Computed values

Calculations on Al6Rh2CuCo2Ru [Pmm2, #25] with r2SCAN yield an E_form of -0.74 eV/atom.